With r²SCAN+rVV10, we obtain for WCl5 adsorbed on a full inhibitor layer of aniline (bound by aniline + OH* → C6H6N* + H2O; 4.5 per nm²), less one molecule per cell, on a-Al₂O₃ with a surface OH coverage of 7.2 per nm² (1.11 nm² periodic slab model) (remark: one patch of a glass that a learned potential made; the slab has a lower form) a shortest distance from the molecule's W to an inhibitor's C of 2.76 Å, a height of the precursor's W above the undisturbed layer's top heavy atom of 1.0 Å and a net Bader charge of the adsorbed molecule of -0.16 e.